- (2×2) reconstruction of clean InAs(111)B, reaction PH3(g) → PH2* + H* (dissociative adsorption) at two atoms of one trimer (bare As and bare As), 1.92 nm² cell: r2SCAN+rVV10 P-As distance at the transition state (a bond that the reaction forms) 2.76 Å, H-As distance at the transition state (a bond that the reaction forms) 1.54 Å, P-H distance at the transition state (a bond that the reaction breaks) 2.36 Å, lower bound on the transition state's imaginary frequency 514 cm-1